According to r2SCAN+rVV10, Co adatom on free-standing monolayer h-BN (remark: not checked against measurements) has a neutral-defect formation energy with μ_Co from hcp Co of 4.13 eV.
At the RPBE//r2SCAN+rVV10 level, the removal of one surface atom as IrH(g) on clean Ir(111) surface after uptake of 1.3 H atoms/nm² (0.76 nm² surface cell) (remark: not checked against measurements; an upper bound) shows a removal energy of the most easily removed site found, with surface species providing any ligands of 7.34 eV.
According to HSE06 hybrid DFT, a Si vacancy defect in 4H-carborundum (4H polytype, charge -3, spin 1/2, on the quasi-cubic site of Si, about Cs symmetry, nucleus: C with 4 Si at 1.88 to 1.90 Å, 2.99 Å from the atom with the most spin, mean of 2 alike) has an isotropic HFCC for ¹³C of 4.48 MHz, a dipolar part of the ¹³C hyperfine interaction, (A∥ − A$_{iso}$)/2 of 1.35 MHz, a site spin magnetisation (Voronoi-cell integration) of 0.009 electrons, a spin-up minus spin-down s occupation in the atom's PAW sphere of 0.001 electrons and a l = 1 component of the spin population in the atom's PAW sphere of 0.005 electrons.
At the DFT-LDA level, polar orthorhombic HfO$_{2}$ (space group 29) with cation-site Mg at 3.12% and compensating O vacancies on 1.56% of the O sublattice (biaxially strained (-1%) (001) film, single Hf$_{31}$MgO$_{63}$ SQS, coherent polarization reversal through the tetragonal structure) (remark: the same calculation in r2SCAN+rVV10 missed its lab check; real films switch at far lower fields) shows a forward intrinsic coercive field (maximum-slope estimate from the switching path) of 15.8 MV/cm and a theoretical intrinsic coercivity from the steepest slope of the polarization-reversal path, backward of 13.9 MV/cm.
According to HSE06 on r2SCAN geometries, an O atom (bonded to 2 In and 1 Zn; to 2 In and 2 Zn without the defect; 2.97 Å from the defect) at interstitial H (charge +1; as a hydroxyl; nearest metals Zn at 2.3 Å, Ga at 2.5 Å, Zn at 2.5 Å, In at 2.6 Å and Zn at 2.9 Å) in a-InGaZnO (In:Ga:Zn = 1:1:4) (remark: such values missed their lab check; a learned potential made the glass; includes a lasting rearrangement of the glass) has an electric quadrupole coupling constant C_Q of the O-17 nucleus of -3.20 MHz.
At the rev-vdW-DF2 level, the elementary step SiHOC(CF$_{3}$)(CHC(CF$_{3}$)(O))* → SiH* + hfac* over Cu(111) (hfac: hexafluoroacetylacetonate) (remark: this method missed its lab check) shows an activation energy from the adsorbed reactant of 0.50 eV.
According to PBEsol on r2SCAN geometries, Ga on Ta's site at the stacking fault on (0001) in TaSi2 (P6222) (with a shift of 1/6[2-1-10]) (remark: not checked against measurements; a lower structure may be missing) has an E$_{seg}$ at the site nearest the fault plane, negative for binding of -0.028 eV and an E$_{seg}$ at the most stable site near the fault, negative for binding of -0.190 eV.
At the CCSD(T)//ωB97X-D3(BJ) level, the gas-phase reaction e + POBr$_{2}$ → PBr$_{2}$ + O⁺ + 2e (remark: not checked against measurements) shows a thermochemical threshold at 0 K of 18.30 eV.
According to rev-vdW-DF2//r2SCAN+rVV10, the reaction Sn(CH3)4* → Sn vacancy + Sn(CH3)4(g) at a top Sn atom (originally bonded to 6 F) on SnF$_{4}$(001) slab (1.65 nm² surface cell) (remark: not checked against measurements; a state is an ion pair, not a neutral adsorbed molecule; a state may be metastable) has an energy change on desorption of the etch product of 2.03 eV.
According to r2SCAN on r2SCAN+rVV10 geometries, the reaction Si-N + HF → Si-F + H-N of one molecule with one Si-N bond in Si$_{4}$O$_{5}$N$_{2}$ (amorphous) (N bound to 3 Si is displaced from Si with 2 O and 2 N ligands, at a single representative 1.73 Å bond forming Si–N–Si angles of 107° and 129°) (remark: the same calculation in r2SCAN+rVV10 missed its lab check on reaction energies; a learned potential made the glass; the attacked bond doesn't fully break) has an energy of reaction from the separated gas molecule and glass, negative when energetically favored of 0.43 eV.
At the transition-state theory on r2SCAN+rVV10 level, the reaction Hf(OtBu)4 → C16H35HfO4* + H* (by C-H scission; Hf(OtBu)4 = tetrakis(tert-butoxo)hafnium) at a full inhibitor layer of trimethoxy(propyl)silane (bound by Si(nPr)(OMe)3 → SiC6H15O3* + ½ H2; 1.9 per nm²), less one molecule per cell, on clean Ru(0001) surface (10 Pa gas pressure, 1.57 nm² cell) (remark: not checked against measurements; assumes that the H is carried off; with estimated vibrations) shows a base-10 logarithm of the per-site net rate in s⁻¹ at 150 °C, assuming no competing reactions of 3.2, a base-10 logarithm of the per-site net rate in s⁻¹ at 250 °C, assuming no competing reactions of 1.5 and a base-10 logarithm of the per-site net rate in s⁻¹ at 350 °C, assuming no competing reactions of 0.4.
At the DD-RSH-CAM level, substitutional Re on the Zr site in monoclinic zirconium(IV) oxide (P2$_{1}$/c) shows a shortest Re–O bond length, q = 0 of 1.96 Å, a Re dopant offset from the lattice site at q = 0 of 0.25 Å, a shortest Re–O bond length, q = -1 of 2.00 Å and a Re dopant offset from the lattice site at q = -1 of 0.24 Å.
According to PBEsol ΔSCF on r2SCAN+rVV10 geometries, a surface Si atom (bonded to 4 O, and to O of the adsorbate; 1.5 Å below the adsorbate-free surface's top heavy atom) beside intact adsorbed CF3COOH on dehydrated amorphous SiO$_{2}$ with strained, exposed Si sites and 1.4 free OH/nm² (coverage = 0.69/nm2) (remark: its lab check passed, but had no case like this; one small patch, and a learned potential made the glass; the surface is metastable, as it has a lower form; at best metastable, as a reacted form is lower) has a Si 2p3/2 core ionization energy (relative to the vacuum level of the surface with no adsorbate, calibrated using one experimental peak) of 109.20 eV and a Si 2p3/2 BE shift from the substrate signal of 0.63 eV.
At the r2SCAN molecular dynamics level, a recoiling Si atom in elemental silicon (Fd-3m) (single 14.3 eV recoil along [-1 -0.48 0.9] in a 144-atom cell at 0 K, 4-fold Si coordination, launched 16° from the vector to a bonded neighbour, initial line of flight passing 0.7 Å from the Si atom 2.3 Å ahead) shows a PKA displacement at t = 3.43 fs of 0.34 Å, a PKA displacement at t = 5.83 fs of 0.56 Å, a PKA displacement at t = 8.54 fs of 0.77 Å, a PKA displacement at t = 12.15 fs of 0.96 Å, a PKA displacement at t = 17.54 fs of 1.09 Å and a PKA displacement at t = 25.16 fs of 1.19 Å.
At the r2SCAN meta-GGA level, a Ga atom (bonded to 4 O at 1.84 to 1.88 Å) in a-InGaZnO (In:Ga:Zn = 1:4:1) (undefected host, quenched structure no. 1) (remark: such values missed their lab check; a learned potential made the glass) shows a C_Q (e²qQ/h) of ⁷¹Ga of 8.3 MHz and an asymmetry parameter η of the electric field gradient tensor of 0.70.
According to r2SCAN with HSE06 band edges, substitutional Nb on the Sn site in cassiterite (tin(IV) oxide) (remark: a further charge may be stable; this method missed its lab check) has a most positive stable charge state of 1 e and a lowest thermodynamically stable charge state of 0.00 e.